DFT results

| crystal | case | theory | remark | quadrupole coupling constant C_Q of ¹¹⁵In [MHz] |
|---|---|---|---|---|
| a-InZnO (In:Zn = 5:1) | In atom (bonded to 6 O at 2.05 to 2.33 Å), defect-free, quenched sample 7 | HSE06 on r2SCAN geometries | such values missed their lab check, which had only other elements; a learned potential made the glass; the sign means little, as η is near 1 | 171 |
| a-InGaO (In:Ga = 2:1) | In atom (bonded to 5 O; 3.21 Å from the defect) at interstitial H (charge -1; as a hydroxyl; nearest metals Ga at 2.4 Å, In at 2.7 Å, In at 2.8 Å, Ga at 2.8 Å and In at 3.0 Å) | LAK on r2SCAN geometries | such values missed their lab check, which had only other elements; a learned potential made the glass; it may ionize in a larger cell; metals trap two of the electrons, and in HSE06 such forms are almost never as stable as charge +1; the sign means little, as η is near 1 | -116 |